Computed values

Q: What does hybrid DFT (HSE06) give for the (10-11) surface of CsSrBr3 in R-3 (13.4 Å thin film)?
A: The computed min. direct gap is 5.192 eV.

Q: What does hybrid DFT (HSE06) give for the (010) surface of BaMg2S3 in Immm (12.9 Å thin film)?
A: The computed min. direct gap is 2.789 eV.